First-principles data

optB88-vdW//rev-vdW-DF2 run on Co(acac)3 adsorbed on Co/Si-terminated CoSi(100) precovered with 14.1 Si per nm², 1.56 nm² cell, acac: acetylacetonate (remark: the same calculation in rev-vdW-DF2 missed its lab check on clean surfaces; the surface itself rearranges) finished: adsorption energy, with more negative values meaning stronger binding = -1.18 eV, shift in adsorption energy vs. the clean surface (positive if weaker) = 1.13 eV
r²SCAN run on ceria (CeO2) (space group Fm-3m), Ir on Ce's site (remark: this charge state isn't settled) finished: shortest Ir–O bond length, q = +3 = 1.85 Å, Ir displacement from the ideal lattice site, charge state +3 = 0.28 Å, shortest Ir–O bond length, q = +2 = 1.94 Å, Ir displacement from the ideal lattice site, charge state +2 = 0.22 Å, shortest Ir–O bond length, q = 0 = 2.09 Å, Ir displacement from the ideal lattice site, charge state 0 = 0.01 Å
HSE06 ΔSCF on r2SCAN+rVV10 geometries run on hydroxylated monoclinic HfO2(-111), with 2.3 terminal OH and 2.3 bridging OH per nm², Hf atom (in C9H23HfN3; bonded to 3 N, and to 2 O of the surface) of the adsorbed product of the step O-Hf(NEtMe)3* + O → O-Hf(NEtMe)2(NMeCHMe)* + OH (earlier: Hf(NEtMe)4 binds at O-H and loses NEtMe as HNEtMe), coverage 0.76 per nm² (remark: not checked against measurements; the product may have lower forms; less sure for a transition metal in a compound) finished: Hf 4f7/2 XPS chemical shift vs. Hf bonded to 4 N in TEMAHf vapor = 0.09 eV
harmonic transition-state theory on optB88-vdW//rev-vdW-DF2 run on surface reaction Si2H6* + I* → SiH3SiH2* + HI* on the Si-terminated Mo5Si3(110) surface (remark: the same calculation in rev-vdW-DF2 missed its lab check on barriers; the path's real top is probably higher; only an estimate, as no saddle converged; a reactant or product has no intact minimum) finished: log10 of the backward rate constant in site⁻¹ s⁻¹ at 300 °C and unit coverages = 13.1